{"formula": "non-crystalline InGaZnO4 formed by cooling at 3 kelvin per picosecond", "case": "Ga atom (bonded to 4 O; 3.33 Å from the defect) at an O vacancy holding two H (charge +2; as one H on metal and a hydroxyl; the missing O was bonded to 2 In and 1 Ga; nearest metals Ga at 1.9 Å, In at 2.0 Å, In at 2.3 Å, Ga at 3.3 Å and Zn at 3.6 Å)", "xc": "HSE06 on r2SCAN geometries", "remark": "such values missed their lab check; a learned potential made the glass", "⁷¹Ga quadrupolar coupling constant C_Q [MHz]": -14.1}